[transition-state theory on HSE06-D3(BJ)//r2SCAN+rVV10] amorphous Al2O3 with 7.2 OH per nm², reaction O-H* + WOCl4 → O-WOCl3* + HCl at a full inhibitor layer of (dimethylamino)trimethylsilane (bound by SiMe3(NMe2) + H* → SiC3H9* + C2H7N; 2.7 per nm²), less one molecule per cell,, 1.11 nm² cell, gas at 10 Pa (remark: not checked against measurements; one patch of a glass that a learned potential made; the slab has a lower form; with estimated vibrations): common logarithm of the net per-site reaction rate in s⁻¹ at 250 °C, competition from other reactions ignored = 4.1, common logarithm of the net per-site reaction rate in s⁻¹ at 400 °C, competition from other reactions ignored = 4.0, common logarithm of the net per-site reaction rate in s⁻¹ at 550 °C, competition from other reactions ignored = 4.0
[transition-state theory on HSE06-D3(BJ)//r2SCAN+rVV10] a-SiO2 with a surface OH coverage of 4.1 per nm², reaction O-H* + ZrCp(NMe2)3 → O-Zr(C5H5)(NMe2)2* + HNMe2 (ZrCp(NMe2)3 = (cyclopentadienyl)tris(dimethylamido)zirconium) at a full inhibitor layer of (dimethylamino)trimethylsilane (bound by SiMe3(NMe2) + H* → SiC3H9* + C2H7N; 2.8 per nm²), less one molecule per cell,, in-plane cell area 1.45 nm², pressure of the gas 10 Pa (remark: not checked against measurements; an unconfirmed saddle; one patch of a glass that a learned potential made; the separated products may be too high; the slab has a lower form; with estimated vibrations): common logarithm of the net per-site reaction rate in s⁻¹ at 150 °C, competition from other reactions ignored = 3.4, common logarithm of the net per-site reaction rate in s⁻¹ at 250 °C, competition from other reactions ignored = 2.2, common logarithm of the net per-site reaction rate in s⁻¹ at 350 °C, competition from other reactions ignored = 1.3
[transition-state theory on HSE06-D3(BJ)//r2SCAN+rVV10] Si0.5Ge0.5(100)-(2×1), with one H on each dimer atom, reaction Si-H* + SiH3Cl → Si-SiH3* + HCl, 1.22 nm² cell, gas at 10 Pa (remark: r2SCAN+rVV10 missed its lab check on sticking probabilities; one random arrangement of the alloy; with estimated vibrations): common logarithm of the net per-site reaction rate in s⁻¹ at 150 °C, competition from other reactions ignored = -15.5, common logarithm of the net per-site reaction rate in s⁻¹ at 250 °C, competition from other reactions ignored = -12.2, common logarithm of the net per-site reaction rate in s⁻¹ at 350 °C, competition from other reactions ignored = -9.9, common logarithm of the net per-site reaction rate in s⁻¹ at 450 °C, competition from other reactions ignored = -8.3
[transition-state theory on r2SCAN+rVV10] bare TiN(100), reaction [C2H3O2]* + Mo(CO)6 → [C2H3O2]Mo(CO)5* + CO at a full inhibitor layer of acetic acid (bound by AcOH → C2H3O2* + ½ H2; 5.6 per nm²), less one molecule per cell,, 1.78 nm² cell, gas at 10 Pa (remark: not checked against measurements; an upper limit; assumes that the by-product leaves freely; other bonds change too; the final products' energy is unknown; with estimated vibrations): common logarithm of the net per-site reaction rate in s⁻¹ at 150 °C, competition from other reactions ignored = -8.9, common logarithm of the net per-site reaction rate in s⁻¹ at 250 °C, competition from other reactions ignored = -7.7, common logarithm of the net per-site reaction rate in s⁻¹ at 350 °C, competition from other reactions ignored = -6.9
[transition-state theory on r2SCAN+rVV10] clean (111) surface of copper, reaction HfCp2Me2 → Hf(C5H5)2Me* + Me* (HfCp2Me2 = bis(cyclopentadienyl)dimethylhafnium) at a full inhibitor layer of pyridine (bound by pyridine → C5H4N* + ½ H2; 4.7 per nm²), less one molecule per cell,, in-plane cell area 1.48 nm², pressure of the gas 10 Pa (remark: not checked against measurements; from a constrained structure, not a true saddle; its electronic state is in doubt; the product can fall back, so it assumes a further step that takes 1 s; with estimated vibrations): common logarithm of the net per-site reaction rate in s⁻¹ at 150 °C, competition from other reactions ignored = -16.7, common logarithm of the net per-site reaction rate in s⁻¹ at 250 °C, competition from other reactions ignored = -16.2, common logarithm of the net per-site reaction rate in s⁻¹ at 350 °C, competition from other reactions ignored = -15.9
[transition-state theory on ωB97M-V//r2SCAN+rVV10] clean amorphous HfO2, reaction Mo(PhEt)2 → Mo(PhEt)* + PhEt (Mo(PhEt)2 = bis(ethylbenzene)molybdenum), in-plane cell area 1.19 nm², pressure of the gas 10 Pa (remark: r2SCAN+rVV10 missed its lab check on sticking probabilities; a higher saddle may lie on the way; a lower path may exist; an unconfirmed saddle; an upper limit; crowded by its periodic images; its electronic state is in doubt; one patch of a glass that a learned potential made): common logarithm of the net per-site reaction rate in s⁻¹ at 150 °C, competition from other reactions ignored = -11.0, common logarithm of the net per-site reaction rate in s⁻¹ at 250 °C, competition from other reactions ignored = -6.6, common logarithm of the net per-site reaction rate in s⁻¹ at 350 °C, competition from other reactions ignored = -5.2, common logarithm of the net per-site reaction rate in s⁻¹ at 450 °C, competition from other reactions ignored = -4.7
[transition-state theory on rev-vdW-DF2//r2SCAN+rVV10] bare W(110), reaction Si2Cl6 → Si(SiCl3)Cl2* + Cl* at a full inhibitor layer of (dimethylamino)trimethylsilane (bound by SiMe3(NMe2) → SiC5H14N* + ½ H2; 2.0 per nm²), 1.48 nm² cell, gas at 10 Pa (remark: not checked against measurements; from a constrained structure, not a true saddle; other bonds change too; the inhibitors move aside, over an unknown barrier; the top may be a constrained point on the way into the layer; with estimated vibrations): common logarithm of the net per-site reaction rate in s⁻¹ at 250 °C, competition from other reactions ignored = -6.7, common logarithm of the net per-site reaction rate in s⁻¹ at 400 °C, competition from other reactions ignored = -5.2, common logarithm of the net per-site reaction rate in s⁻¹ at 550 °C, competition from other reactions ignored = -4.3
[transition-state theory on HSE06-D3(BJ)//r2SCAN+rVV10] amorphous WO3 with 4.1 OH per nm² (a model of tungsten's native oxide), reaction O-[C6H11]* + HfCl4 → O-HfCl3* + [C6H11]Cl at a full inhibitor layer of 3-hexyne (bound by hexyne + H* → C6H11*; 2.7 per nm²), 1.46 nm² cell, gas at 10 Pa (remark: not checked against measurements; from a constrained structure, not a true saddle; one patch of a glass that a learned potential made; the separated products may be too high; with estimated vibrations): common logarithm of the net per-site reaction rate in s⁻¹ at 150 °C, competition from other reactions ignored = -18.5, common logarithm of the net per-site reaction rate in s⁻¹ at 250 °C, competition from other reactions ignored = -15.1, common logarithm of the net per-site reaction rate in s⁻¹ at 350 °C, competition from other reactions ignored = -12.8
[transition-state theory on rev-vdW-DF2//r2SCAN+rVV10] disordered RuO2 layer on Ru(0001), with 3.8 OH per nm² (a model of ruthenium's native oxide), reaction O-H* + HfCp2Cl2 → O-Hf(C5H5)2Cl* + HCl (HfCp2Cl2 = dichlorobis(cyclopentadienyl)hafnium), 1.57 nm² cell, gas at 10 Pa (remark: this method missed its lab check on sticking probabilities; a lower path may exist; includes a rearrangement of the surface; its electronic state is in doubt; one patch of a glass that a learned potential made): common logarithm of the net per-site reaction rate in s⁻¹ at 150 °C, competition from other reactions ignored = 4.1, common logarithm of the net per-site reaction rate in s⁻¹ at 250 °C, competition from other reactions ignored = 3.8, common logarithm of the net per-site reaction rate in s⁻¹ at 350 °C, competition from other reactions ignored = 3.2, common logarithm of the net per-site reaction rate in s⁻¹ at 450 °C, competition from other reactions ignored = 2.7
[transition-state theory on HSE06-D3(BJ)//r2SCAN+rVV10] hydroxylated m-ZrO2(-111) with 4.5 bridging OH/nm², reaction O-H* + HfCp2Cl2 → O-Hf(C5H5)Cl2* + CpH (HfCp2Cl2 = dichlorobis(cyclopentadienyl)hafnium), in-plane cell area 1.33 nm², pressure of the gas 10 Pa (remark: r2SCAN+rVV10 missed its lab check on sticking probabilities; a higher saddle may lie on the way; a lower path may exist; includes a rearrangement of the surface; other bonds change too): common logarithm of the net per-site reaction rate in s⁻¹ at 150 °C, competition from other reactions ignored = 2.1, common logarithm of the net per-site reaction rate in s⁻¹ at 250 °C, competition from other reactions ignored = 3.9, common logarithm of the net per-site reaction rate in s⁻¹ at 350 °C, competition from other reactions ignored = 4.0, common logarithm of the net per-site reaction rate in s⁻¹ at 450 °C, competition from other reactions ignored = 4.0
[transition-state theory on r2SCAN+rVV10] OH-terminated a-MoO3 (4.1 OH/nm²) as a model for molybdenum native oxide, reaction O-H* + RuCp2 → O-Ru(C5H5)* + CpH (RuCp2 = bis(cyclopentadienyl)ruthenium), in-plane cell area 1.46 nm², pressure of the gas 10 Pa (remark: this method missed its lab check on sticking probabilities; a structure isn't fully relaxed; an electron probably moves on adsorption; an upper limit; from a constrained structure, not a true saddle; its electronic state is in doubt; one patch of a glass that a learned potential made; the adsorbed molecule is an ion; with estimated vibrations): common logarithm of the net per-site reaction rate in s⁻¹ at 150 °C, competition from other reactions ignored = -14.5, common logarithm of the net per-site reaction rate in s⁻¹ at 250 °C, competition from other reactions ignored = -11.5, common logarithm of the net per-site reaction rate in s⁻¹ at 350 °C, competition from other reactions ignored = -9.7, common logarithm of the net per-site reaction rate in s⁻¹ at 450 °C, competition from other reactions ignored = -8.3
[transition-state theory on r2SCAN+rVV10] pristine C54-TiSi2(001), reaction Ru(PhEt)(Et-chd) → C16H21Ru* + H* (by C-H scission, with further changes of bonds; Ru(PhEt)(Et-chd) = (1-ethyl-1,4-cyclohexadiene)(ethylbenzene)ruthenium), in-plane cell area 1.57 nm², pressure of the gas 10 Pa (remark: this method missed its lab check on sticking probabilities; a lower path may exist; assumes that the H is carried off; crowded by its periodic images; other bonds change too; the adsorbed molecule has a nearly broken bond; the slab has a lower form): common logarithm of the net per-site reaction rate in s⁻¹ at 150 °C, competition from other reactions ignored = 4.0, common logarithm of the net per-site reaction rate in s⁻¹ at 250 °C, competition from other reactions ignored = 4.1, common logarithm of the net per-site reaction rate in s⁻¹ at 350 °C, competition from other reactions ignored = 4.1, common logarithm of the net per-site reaction rate in s⁻¹ at 450 °C, competition from other reactions ignored = 4.0